Within HSE06, trigonal Zr2TaSiC4 in P3m1, trigonal (pressure: 4.5 GPa) is found to have a calculated band gap of 0.00 eV. Within HSE06, tetragonal Cu2AgAu in I4/mmm, tetragonal is found to have a calculated band gap of 0.00 eV. gamma-InSe in R3m, rhombohedral ([11-20] axis strained uniaxially by -2.4%) was studied in mTASK (remark: doubtful: the run may have ended in a false, metastable or unconverged electronic or spin state), where its calculated band gap equals 1.80 eV. As measured, unstrained InSe (γ, R3m) has a band gap of 1.25 eV (single crystal, 298 K, PL peak energy, exfoliated multilayer flake about 20 nm thick, photoluminescence). Within LDA (VWN), cubic AgNi3N in Pm-3m, cubic ((001) biaxial strain, ε = +3%) is found to have a calculated band gap of 0.00 eV. ScAlN2 in P-4m2 (+1% biaxial strain in the (001) plane) was studied in LC-ωPBE, where its calculated band gap equals 8.46 eV. cubic Al4SbBi3 in P-43m, cubic was studied in HSE06, where its calculated band gap equals 0.73 eV. Within TPSS, trigonal CrVC in P3m1, trigonal is found to have a calculated band gap of 0.00 eV. tetragonal BiSeO in I4/mmm, tetragonal was studied in M06-SX, where its calculated band gap equals 1.19 eV. monoclinic Ga2InNSb2 in Cm, monoclinic was studied in HSE03, where its calculated band gap equals 0.00 eV. Within PBEsol, CdHg2ZnTe4 in P-4m2 is found to have a calculated band gap of 0.00 eV. Within HSE06, LiNbO3-type TiZnO3 ((0001) biaxial strain, ε = -3%) is found to have a calculated band gap of 4.51 eV. In experiments on unstrained TiZnO3 (R-3), the band gap is 3.1 eV. Within PBEsol, orthorhombic ordered Ga0.5Al0.5BN2 in Amm2, orthorhombic ((001) biaxial strain, ε = -1.5%) is found to have a calculated band gap of 2.83 eV. Within LDA, hexagonal ordered Sn0.5Ge0.5N in P63/mmc, hexagonal is found to have a calculated band gap of 0.00 eV. Within HSE06, GaAlN2 in P4/nmm (-0.8% biaxial strain in the (001) plane) is found to have a calculated band gap of 3.38 eV. Within r2SCAN, TaRu3Al2 in P4/mmm (on the lattice of TaRu3In2) is found to have a calculated band gap of 0.00 eV. Within r2SCAN, triclinic ordered Hf0.5Zr1.5Sb in P1, triclinic is found to have a calculated band gap of 0.00 eV.